a free-standing (-111) film of 6 cation layers cut from monoclinic (P21/c) Hf0.5Zr0.5O2, Hf and Zr in alternate planes, bare, doped with 1 Ge for Hf per 44 Å² cell, dopants in the outermost cation layer
functional: r²SCAN on r²SCAN+rVV10 geometries
remark: not checked against measurements
Ge dissolution energy from rutile-phase GeO2, with monoclinic HfO2 as by-product: 0.532 eV per Ge
doping-induced change in the vacuum level difference (dopant-side surface minus opposite surface): -0.20 eV

a free-standing (001) film of 6 cation layers cut from polar orthorhombic (Pca21) ZrO2, polar axis c, 1×2 cell, with 2 × (OH⁻ added on the positive face and H⁺ added on the negative face), doped with 1 Ge for Zr per 53 Å² cell, dopants in the middle layers
functional: one-shot HSE06 on r²SCAN+rVV10 orbitals and geometries
remark: not checked against measurements
Ge dissolution energy from rutile-phase GeO2, with monoclinic ZrO2 as by-product: 0.709 eV per Ge